r2SCAN+rVV10 run on clean (110) surface of tungsten, reaction Hf(MeCp)2Me(OMe) → Hf(MeCp)2(OMe)* + Me* (Hf(MeCp)2Me(OMe) = methoxo(methyl)bis(methylcyclopentadienyl)hafnium) at a full inhibitor layer of bis(dimethylamino)dimethylsilane (bound by SiMe2(NMe2)2 → SiC4H12N* + C2H6N*; 1.3 per nm²), 1.48 nm² cell (remark: an unconfirmed saddle; the inhibitors move aside, over an unknown barrier) finished: Bader charge of the reacting W atom at the transition state = 0.13 e, Bader charge of the reacting Hf atom at the transition state = 2.22 e, Bader charge of the reacting C atom at the transition state = -0.53 e
r2SCAN+rVV10 run on amorphous SiO2 surface bearing 4.1 OH groups per nm², reaction O-H* + WF6 → O-WF5* + HF, 1.45 nm² cell (remark: one patch of a glass that a learned potential made; the slab has a lower form) finished: Bader charge of the reacting W atom at the transition state = 3.46 e, Bader charge of the reacting F atom at the transition state = -0.70 e
r2SCAN+rVV10 run on amorphous WO3 with 4.1 × 10¹⁴ OH/cm² (model of W native oxide), reaction SiMe2(NMe2)2 → SiMe2(NMe2)* + NMe2* (SiMe2(NMe2)2 = bis(dimethylamino)dimethylsilane), 1.46 nm² cell (remark: one patch of a glass that a learned potential made) finished: Bader charge of the reacting W atom at the transition state = 3.04 e, Bader charge of the reacting O atom at the transition state = -1.23 e, Bader charge of the reacting Si atom at the transition state = 3.04 e, Bader charge of the reacting N atom at the transition state = -1.29 e
r2SCAN+rVV10 run on bare tetragonal W2N(001), of the β-Mo2N type, reaction SiMe3(NMe2) → SiMe3* + NMe2* (SiMe3(NMe2) = (dimethylamino)trimethylsilane), 1.46 nm² cell (remark: a structure isn't fully relaxed; the slab has a lower form) finished: Bader charge of the reacting W atom at the transition state = 0.94 e, Bader charge of the reacting Si atom at the transition state = 2.59 e, Bader charge of the reacting N atom at the transition state = -1.39 e
r2SCAN+rVV10 run on bare WC(0001), ending in W, reaction Ru(EtCp)2 → C14H17Ru* + H* (by C-H scission; Ru(EtCp)2 = bis(ethylcyclopentadienyl)ruthenium) at a full inhibitor layer of aniline (bound by aniline → C6H6N* + ½ H2; 3.4 per nm²), less one molecule per cell,, 0.88 nm² cell finished: Bader charge of the reacting W atom at the transition state = 1.01 e, Bader charge of the reacting C atom at the transition state = -0.44 e, Bader charge of the reacting H atom at the transition state = -0.16 e